First-principles data

Within vdW-DF-cx, a neutral Ga-on-Ru antisite (GaRu) in MgSc₄RuGa₂ in R-3m (32-site supercell) is found to have a density of states within about 0.4 eV of the Fermi level of 0.457 states/eV per atom.
In experiments on undoped HfO2 (phase not stated), the band gap is 5.68 eV. Te on the Hf site (TeHf) in t-HfO₂ (1 out of 16) was studied in r²SCANh, where its theoretical widest gap near the Fermi level equals 4.498 eV and its theoretical gap between filled and empty levels equals 4.498 eV.
Within r²SCAN+SOC, the neutral Cu self-interstitial (Cuᵢ) in Cu₆SnO₈ in Fm-3m (30-site supercell, all Δμ = 0 relative to the elemental phases) (remark: doubtful: it includes the strain energy of another functional's geometry) is found to have a defect formation energy of 2.03 eV.
Within LDA, Si on the Al site (SiAl) in ZrNbAlC in P-3m1 (1 out of 8) (remark: doubtful: it includes the strain energy of another functional's geometry) is found to have a substitution energy of -0.43 eV.
Within HSE06, Re on the Zr site (ReZr) (4-fold site) in Zr₃GeO₈ in I-42m (x_Re = 8.33%) is found to have a theoretical widest gap near the Fermi level of 2.210 eV, a theoretical gap between filled and empty levels of 1.704 eV and a net spin moment of the cell of 1 μB.
Within LDA, Ba₂CaRuO₆ in Fm-3m (remark: not the ground state; doubtful) is found to have a volume of 13.8 Å³ per atom.
Within MS-B86bl, the (010) facet of Ba₃SnCl₂ in Immm (9.9 Å thin film) is found to have a theoretical band gap of 0.00 eV.
A neutral S monovacancy (VS) (next to 2 Re) in Re₃SnS₄Te₄ in R3m (24-site supercell) was studied in HSE06, where its density of states within about 0.4 eV of the Fermi level equals 0.307 states/eV per atom.